Computed values

Task: estimate the rev-vdW-DF2 result for Zn substituting for Co in Heusler FeCo2Ge (1 of 16 replaced) (remark: doubtful).
Answer: spin polarisation in the vicinity of the Fermi level -65.82 %

Task: estimate the GGA-PBEsol result for VRu4Ge3 (space group I4/mmm) (remark: doubtful).
Answer: spin polarisation in the vicinity of the Fermi level 73.01 %

Q: What does HISS give for F substituting for O in CrSnO2 (space group R-3m) (1 of 14 replaced)?
A: The spin polarisation in the vicinity of the Fermi level is 1.17 %, the M_tot per cell is 20.77 μB and the largest local magnetic moment (spin contribution) is 2.664 μB.

Q: What does HSE06 give for a neutral Y vacancy in Y2Co3Ge (space group R-3m) (24-atom cell)?
A: The spin polarisation in the vicinity of the Fermi level is -5.37 %, the M_tot per cell is 13.72 μB and the largest local magnetic moment (spin contribution) is 1.877 μB.

Task: estimate the BLYP result for Fe substituting for Pt in PtAu2 (space group I4/mmm) (1 of 9 replaced).
Answer: spin polarisation in the vicinity of the Fermi level -21.70 % and largest local magnetic moment (spin contribution) 3.317 μB

Q: What does r2SCAN+rVV10 give for vanadium substituting for W in RbWCl6 (space group R-3m) (1 of 4 replaced)?
A: The spin polarisation in the vicinity of the Fermi level is 87.72 %, the M_tot per cell is 3 μB and the largest local magnetic moment (spin contribution) is 0.974 μB.

Q: What does HSE06 give for CsNi2F6 (space group I4_1/amd)?
A: The spin polarisation in the vicinity of the Fermi level is 100 %.

Q: What does HSE06 give for a (100) film of CaNi2Ga2 (about 8 Å thick, with Eu for the outermost Ca)?
A: The spin polarisation in the vicinity of the Fermi level is -4.16 % and the largest local magnetic moment (spin contribution) is 6.946 μB.

Task: estimate the r2SCAN+rVV10 result for Fe substituting for Al in Ca3AlO (space group Pm-3m) (12.5% Fe substitution) (remark: doubtful).
Answer: spin polarisation in the vicinity of the Fermi level 5.44 % and M_tot per cell 4.823 μB

Task: estimate the HSE06 result for a CoPt3(100) slab (space group I4/mmm) (5.7 Å slab) (remark: doubtful).
Answer: spin polarisation in the vicinity of the Fermi level -7.18 %

Task: estimate the r2SCAN+D3(BJ) result for Bi substituting for S (site 4 of 4) in Ta2WVS8 (space group P-6m2) (1 in 24) (remark: doubtful).
Answer: spin polarisation in the vicinity of the Fermi level -6.51 % and M_tot per cell 4.335 μB

Q: What does r²SCAN give for Mn4Co4Si3Ge (space group Pm)?
A: The spin polarisation in the vicinity of the Fermi level is -2.53 %, the largest local magnetic moment (spin contribution) is 3.497 μB and the formation energy referenced to the Pnma phases of MnCoSi and MnCoGe is 1.138 meV per atom.

Q: What does GGA-PBEsol give for a Mn2Au3Al(110) slab (space group P4mm) (7.1 Å slab) (remark: doubtful)?
A: The spin polarisation in the vicinity of the Fermi level is -19.52 %.

Q: What does r²SCAN give for Si substituting for Ga in CrCo2Ga Heusler alloy (1 of 8 replaced)?
A: The spin polarisation in the vicinity of the Fermi level is 65.66 %, the M_tot per cell is 25.44 μB and the largest local magnetic moment (spin contribution) is 1.876 μB.

Task: estimate the GGA-PBEsol result for a HfFePtAl(110) slab (space group F-43m) (4.4 Å slab) (remark: doubtful).
Answer: spin polarisation in the vicinity of the Fermi level -36.23 %

Task: estimate the HSE06 result for Mn substituting for Ti in TiZnIn2 (space group P4/mmm) (12.5% Mn substitution).
Answer: spin polarisation in the vicinity of the Fermi level 2.16 % and largest local magnetic moment (spin contribution) 4.237 μB